Simulation summary

Crystal & Symmetry & Case & Theory & Remark & Result \\
\hline
model Ru native oxide: disordered RuO$_{2}$ overlayer on Ru(0001), 3.8 OH per nm² & - & reaction SiMe2(NMe2)2 → SiMe2(NMe2)* + NMe2* (SiMe2(NMe2)2 = bis(dimethylamino)dimethylsilane), 1.57 nm² cell, gas at 10 Pa & transition-state theory on r2SCAN+rVV10 & this method missed its lab check on sticking probabilities; includes a change of the surface's moments; includes a rearrangement of the surface; one patch of a glass that a learned potential made; with estimated vibrations & log10 of net reaction events per site per second at 150 °C, disregarding competing reactions -1.2; log10 of net reaction events per site per second at 250 °C, disregarding competing reactions 0.1; log10 of net reaction events per site per second at 350 °C, disregarding competing reactions -0.2; log10 of net reaction events per site per second at 450 °C, disregarding competing reactions -0.5 \\
hydroxylated wz-ZnO(0001) (5.6 μ-OH nm⁻²) & - & Ga atom (in C4H10Ga; bonded to 2 C, and to 2 O of the surface) of the adsorbed product of the step O-H* + GaEt3 → O-GaEt2* + C2H6, coverage 0.92 per nm² & r2SCAN ΔSCF on r2SCAN+rVV10 geometries & not checked against measurements; the slab has an unscreened polarization field; the product may have lower forms & core-level Ga 2p3/2 binding-energy shift (relative to Ga bonded to 3 C in gaseous GaEt3) -3.16 eV; initial-state part of the Ga 2p3/2 shift (relative to Ga bonded to 3 C in gaseous GaEt3) -2.19 eV; final-state (screening) part of the Ga 2p3/2 shift (relative to Ga bonded to 3 C in gaseous GaEt3) -0.97 eV \\
zinc-blende indium arsenide & F$\bar{4}$3m & interstitial platinum atom, in the growth that favours it most, with chemical potentials relative to the elements of -1.06 eV for Pt & r2SCAN+rVV10 with HSE06 band edges & a lower state may be missing; not checked against measurements & defect formation energy at the valence band maximum (q = +1) 2.23 eV; defect formation energy at the valence band maximum (q = 0) 2.54 eV; defect formation energy with E$_{F}$ halfway between the VBM and CBM 2.45 eV \\
lutetium-doped wurtzite GaN (16.7% of cation sites) & - & (0001) film at -2% biaxial strain, one quasi-random Ga40Lu8N48 cell & r2SCAN+rVV10 & this method missed its lab check & ε$_{xx}$^∞ (x ⊥ c) 5.55; out-of-plane optical dielectric constant (parallel to c) 5.79 \\
a single Mo adatom on W(100) & - & - & transition-state theory on RPBE with r2SCAN+rVV10's prefactor & the same calculation in r2SCAN+rVV10 missed its lab check on barriers & hopping rate per path in the second easiest direction at 25 °C 5.6e-25 s⁻¹; hopping rate per path in the second easiest direction at 100 °C 1.5e-17 s⁻¹; hopping rate per path in the second easiest direction at 250 °C 4.3e-09 s⁻¹; hopping rate per path in the second easiest direction at 400 °C 0.00021 s⁻¹ \\
adsorbed AlH$_{3}$(N(CH$_{3}$)$_{3}$) on Ni(111) & - & - & rev-vdW-DF2 & this method missed its lab check & ΔE$_{ads}$ (negative for stable adsorption) -2.93 eV; formation energy w.r.t. Al(s) + CH$_{4}$(g) + NH$_{3}$(g) + H$_{2}$(g) -0.33 eV \\
TiF$_{4}$ adsorbate on the clean (0001) surface of cobalt & - & coverage 1.19 per nm², intact & vdW-DF2 & - & shortest bond from adsorbate Ti to surface Co 2.48 Å \\
the reaction C2H4* → 2 CH2* on Si-terminated CoSi2(111) & - & - & RPBE//rev-vdW-DF2 & not checked against measurements & ΔE$_{r}$ (each adsorbed species calculated separately) 0.03 eV \\